{"formula": "adsorbate-free Al (111) facet", "case": "Cl atom (bonded to Si; one of 4 alike) of intact adsorbed Si2Cl6, areal coverage of 0.91 per square nanometer", "xc": "PBEsol ΔSCF on r2SCAN+rVV10 geometries", "remark": "its lab check passed, but had no case like this; partly dissociated, with a bond stretched by over 18%; at best metastable, as a reacted form is lower; a charge-transfer final state, so the main line may lie higher", "binding energy of the Cl 2p3/2 photoemission line (zero at the Fermi level, calibrated using one measured line) [eV]": 199.89}